Computed values

Compound  Space group  Method  Result
La2Pd5Pt  Pbam  r²SCAN  principal component of the electric field gradient at the lanthanum site 1.25 ×10²¹ V/m²; La-site field-gradient asymmetry parameter 0.13; La NQCC (absolute value) 6.24 MHz; highest NQR transition frequency for La 1.33 MHz
SrSnSb2  I4/mcm  r2SCAN+rVV10  principal component of the electric field gradient at the antimony site -36.3 ×10²¹ V/m²; Sb-site field-gradient asymmetry parameter 0.32; Sb NQCC (absolute value) 477 MHz; highest NQR transition frequency for Sb 140 MHz
Ba2SrIn  P4mm  r²SCAN  principal component of the electric field gradient at the strontium site 0.77 ×10²¹ V/m²; Sr-site field-gradient asymmetry parameter 0.00; Sr NQCC (absolute value) 5.65 MHz; highest NQR transition frequency for Sr 0.941 MHz; principal component of the electric field gradient at the indium site -6.33 ×10²¹ V/m²; In-site field-gradient asymmetry parameter 0.00
InNi₂Sr₂  C2/c, No. 15  r²SCAN  principal component of the electric field gradient at the strontium site 6.21 ×10²¹ V/m²; Sr-site field-gradient asymmetry parameter 0.79; Sr NQCC (absolute value) 45.8 MHz; highest NQR transition frequency for Sr 7.23 MHz; principal component of the electric field gradient at the nickel site 0.65 ×10²¹ V/m²; Ni-site field-gradient asymmetry parameter 0.60